Simulation summary

Within DFT (r2SCAN), NaMo2OF5 (space group C2) is found to have a mass density of 4.27 g cm⁻³ and a cohesive energy (E_coh) of 4.60 eV/atom.
Mn3GaO6 (space group Ia-3) was studied in r2SCAN+U, where its net spin moment equals 0.00 Bohr magnetons per atom.